Computed values

When the band of the up-and-down vibration of H bonded to three Ru (mixed with the in-plane vibration of H bonded to three Ru; one mode per cell) at the reacting site after the step C5H5* → C5H4* + H* (earlier: Cp is adsorbed alone) on pristine Ru(0001) slab (1.0 nm² cell) is calculated with rev-vdW-DF2 (remark: such values missed their lab check in r2SCAN+rVV10; the product may have lower forms), the harmonic wavenumber is 1168 cm-1.
We ran HSE06 at r2SCAN's lattice on N on Te's site next to a vacancy of Te in ZnTe (F-43m) (charge +1, Cs symmetry, local vibrational mode: the highest of 6 found about its light atoms, mainly a stretch of Zn-N) (remark: the structure may be metastable in r2SCAN; further local modes may be missing) and found that its harmonic wavenumber (64-site cell, one k-point) is 581 cm-1.
We ran RPBE at r2SCAN's lattice on a W–H defect pair (W_Hf–H_i) in HfZrO4 (HZO) (Pc) (polar orthorhombic phase, Hf and Zr in alternate (001) planes, charge -1, C1 symmetry, local vibrational mode: the 3rd highest of 3) and found that its harmonic wavenumber is 895 cm-1.
We ran r2SCAN meta-GGA on Al on Ga's site next to interstitial N in wurtzite GaN (P63mc) (charge +2, C1 symmetry, local vibrational mode: the highest of 8, mainly a stretch of N-N) and found that its harmonic wavenumber is 1882 cm-1, its harmonic wavenumber (72-site cell, one k-point) is 1853 cm-1, its harmonic wavenumber (¹⁵N in place of ¹⁴N at the defect's N) is 1849 cm-1 and its harmonic wavenumber (¹⁵N in place of ¹⁴N at an N 1.18 Å from the defect's N) is 1852 cm-1.
When the band of the skeletal bend at C bonded to three C and Ru (the higher in wavenumber of 2 such; one mode per cell) at the reacting site after the step N-H* + Ru(EtCp)(dmpd) → N-Ru(EtCp)* + Hdmpd (dmpd = 2,4-dimethylpentadienyl) on β-Si3N4(0001) with 6.0 NH2 and 6.0 NH per nm² (1.5 nm² cell) is calculated with DFT (PBEsol) (remark: such values missed their lab check in r2SCAN+rVV10; the product may have lower forms), the harmonic wavenumber is 622 cm-1.
We ran r2SCAN+rVV10 on a gain peak (mostly the O-H stretch of weakly hydrogen-bonded OH bonded to Si; the lower in wavenumber of 2 such) in the infrared difference spectrum (after less before, reacting groups only, field normal to the surface, 20 cm-1 line width) of the step O-SiMe3* + AlCl3 → O-AlCl2* + SiMe3Cl (earlier: SiMe3(NMe2) binds at O-H and loses NMe2 as HNMe2) on α-cristobalite SiO2(101) with a single-silanol density of 4.9 nm⁻² (1.6 nm² cell) (remark: such values missed their lab check in r2SCAN+rVV10; the product may have lower forms) and found that its harmonic wavenumber is 3666 cm-1.
We ran rev-vdW-DF2 on the band of the umbrella of CH3 bonded to N (mixed with the antisymmetric deformation of CH3 bonded to Si; 2 modes per cell) at the reacting site after the step SiMe3(NMe2) → SiMe3* + NMe2* on pristine Cu(110) slab (1.1 nm² cell) (remark: such values missed their lab check in r2SCAN+rVV10; the product may have lower forms) and found that its harmonic wavenumber (intensity-weighted mean) is 1385 cm-1.
When the band of the symmetric Ge-H stretch of GeH3 bonded to Ge (one mode per cell) at the reacting site after the step Ge2H6(g) → Ge2H5* + H* (at the two atoms of one dimer (bare Ge and bare Ge)) on Si(001)-2×1 with adsorbed H on all spectator sites (2.4 nm² cell) is calculated with r2SCAN+rVV10 (remark: the product may have lower forms), the harmonic wavenumber is 2126 cm-1, the anharmonic wavenumber (Morse estimate) is 2049 cm-1 and the harmonic wavenumber with D in place of H is 1507 cm-1.
We ran r2SCAN meta-GGA on a C–C defect pair (C_S–C_S) in tungstenite (tungsten disulfide) (P63/mmc) (2H polytype, at the measured lattice, charge -1, D3h symmetry, local vibrational mode: the 4th highest of 5, shared by the defect's C and C) and found that its harmonic wavenumber is 509 cm-1 and its harmonic wavenumber (¹³C in place of ¹²C at both of the defect's C) is 492 cm-1.
When a F–vacancy defect pair (F_O–V_Hf) in zircon-type hafnium silicate (charge -1, C1 symmetry, further mode above the host's phonon bands: the only one, largest on an O with 1 Si and 1 Hf as neighbours) is calculated with r2SCAN meta-GGA, the harmonic wavenumber is 1150 cm-1.
When a C–vacancy defect pair (C_O–V_O) in o-hafnium oxide (Pca21) (charge +3, at a 3-fold site of O and a 4-fold site of O, C1 symmetry, local vibrational mode: the only one, mainly a stretch of O-C) is calculated with RPBE at r2SCAN's lattice (remark: its lab check passed, but had no case like this), the harmonic wavenumber is 1029 cm-1.
We ran RPBE at r2SCAN's lattice on a N–Si defect pair (N_O–Si_In) in bixbyite indium oxide (charge +4, C1 symmetry, local vibrational mode: the 3rd highest of 6 found about its light atoms) (remark: its lab check passed, but had no case like this; the defect has a further local mode, which wasn't calculated) and found that its harmonic wavenumber is 856 cm-1.
When the band of the bend of OH bonded to Hf and Si (2 modes per cell) at the reacting site after the step O-H* + HfCl4 → O-HfCl3* + HCl on 4H-SiC(0001), with one OH on each top Si atom (1.0 nm² cell) is calculated with rev-vdW-DF2 (remark: an idealized termination; the product may have lower forms), the harmonic wavenumber (intensity-weighted mean) is 1092 cm-1.
We ran rev-vdW-DF2 on the band of the rock of NH2 bonded to Hf (2 modes per cell) at the reacting site after the step N-H* + N-Hf(NH2)3* → (N)2Hf(NH2)2* + NH3 (earlier: HfCl4 binds at N-H and loses Cl as HCl, then NH3 replaces the grafted group's Cl with NH2, releasing HCl (three times)) on NH2/H-terminated AlN(10-10) (one NH2 on each surface Al, one H on each surface N) (0.9 nm² cell) (remark: the product may have lower forms; less sure, as it couples to atoms that were held) and found that its harmonic wavenumber (intensity-weighted mean) is 540 cm-1.
When the band of the C-H stretch of CH3 bonded to N (the higher in wavenumber of 2 such; one mode per cell) at the reacting site after the step SiMe3(NMe2) → SiMe3* + NMe2* on Mo(110) covered by half a monolayer of O in 3-fold hollow sites with (2×1) periodicity (1.1 nm² cell) is calculated with DFT (PBEsol) (remark: such values missed their lab check in r2SCAN+rVV10; the product may have lower forms), the harmonic wavenumber is 2922 cm-1.
We ran RPBE at r2SCAN's lattice on a H–H defect pair (H_i–H_i) in AlAs (aluminum arsenide) (charge 0, nearly D2d symmetry, local vibrational mode: the highest of 3, mainly a stretch of H-H) and found that its harmonic wavenumber (64-site cell, one k-point) is 3851 cm-1.
When a Li–Si defect pair (Li_Zn–Si_Zn) in ZnO (zinc oxide) (charge +1, Cs symmetry, local vibrational mode: the 5th highest of 8 found about its light atoms, in a phonon gap) is calculated with r2SCAN meta-GGA (remark: its lab check passed, but had no case like this; further local modes may be missing), the harmonic wavenumber is 364 cm-1 and the harmonic wavenumber (⁶Li in place of ⁷Li at the defect's Li) is 367 cm-1.
We ran rev-vdW-DF2 on the band of the O-H stretch of weakly hydrogen-bonded OH bonded to two Al (one mode per cell) at the reacting site after the step O-MoCl4* + H2O → O-MoCl3(OH)* + HCl (earlier: MoCl5 binds at O-H and loses Cl as HCl) on hydroxylated α-Al2O3(0001), with 15.3 bridging OH per nm² (1.4 nm² cell) (remark: such values missed their lab check in r2SCAN+rVV10; the product may have lower forms) and found that its harmonic wavenumber is 3670 cm-1.
When a N–Y defect pair (N_O–Y_Zr) in baddeleyite (zirconia) (charge +1, at a 3-fold site of O, C1 symmetry, local vibrational mode: the only one, mainly a stretch of O-N) is calculated with RPBE at r2SCAN's lattice (remark: its lab check passed, but had no case like this), the harmonic wavenumber is 970 cm-1.
When a P–P defect pair (P_In–P_In) in InP (indium phosphide) (charge -2, C1 symmetry, local vibrational mode: the 3rd highest of 10 found about its light atoms, mainly a stretch of P-P) is calculated with PBEsol at r2SCAN's lattice (remark: further local modes may be missing), the harmonic wavenumber (64-site cell, one k-point) is 408 cm-1.
When the band of the bend of CH bonded to two C and Ru (mixed with the C-C stretch of CH bonded to two C and Ru; the 2nd highest in wavenumber of 6 such; one mode per cell) at the reacting site after the step Ru(EtCp)2 → C14H17Ru* + H* (Ru(EtCp)2 dissociates at a C-H bond of an ethyl's CH3) on Ir(111)-(2×2)-O (fcc hollow, 1/4 ML) (1.0 nm² cell) is calculated with rev-vdW-DF2 (remark: such values missed their lab check in r2SCAN+rVV10; the product may have lower forms), the harmonic wavenumber is 1377 cm-1.
When the band of the O-H stretch of OH bonded to Ga and In (one mode per cell) at the reacting site before the step O-H* + WF6 → O-WF5* + HF on amorphous InGaZnO4 with 6.9 OH per nm² (1.2 nm² cell) is calculated with rev-vdW-DF2 (remark: such values missed their lab check in r2SCAN+rVV10; one small patch, and a learned potential made the glass), the harmonic wavenumber is 3644 cm-1.
When the band of the symmetric Al-Mo stretch of Mo bonded to four Al, two Cl and O (mixed with the motion of the slab's own bonds; Mo-Cl stretch of Cl bonded to Mo; one mode per cell) at the reacting site after the step MoO2Cl2 → MoOCl2* + O* on bare Al(111) (1.1 nm² cell) is calculated with r2SCAN+rVV10 (remark: such values missed their lab check in r2SCAN+rVV10; the product may have lower forms; less sure, as it couples to atoms that were held), the harmonic wavenumber is 354 cm-1.
We ran HSE06 hybrid DFT on a N–vacancy defect pair (N_Se–V_Se) in 2H-tungsten diselenide (2H polytype, at the measured lattice, charge 0, C1 but nearly C3v symmetry, local vibrational mode: the 3rd highest of 3) and found that its harmonic wavenumber is 448 cm-1.